We ran r2SCAN meta-GGA on a neutral Pt vacancy in Pt2Sn3 [P63/mmc] (Pt-rich) and found that its E_f (unrelaxed) is 2.15 eV and its Δμ_tot is 0.0 Bohr magnetons.
We ran r2SCAN meta-GGA on triclinic Ge7Si25(-212) surface [P1, triclinic] (outermost layer Ge5Si11, subsurface Ge2Si14, from the bulk band edges) and found that its ionization potential is 5.11 eV.
We ran HSE06 hybrid DFT on S on As's site next to a vacancy of As in zinc-blende GaAs [F-43m] (remark: the host may rearrange around S_As–v_As(0); S_As–v_As can rearrange into a lower defect) and found that its net magnetic moment of the defect with charge 0 is 0 Bohr magnetons.
We ran r2SCAN with HSE06 band edges on an Al monovacancy (V_{Al}) in triclinic ordered Ga1.75Al0.25O3 [P-1, triclinic] and found that its unpaired-spin count for q = -2 is 1 and its unpaired-spin count for q = -3 is 0.00.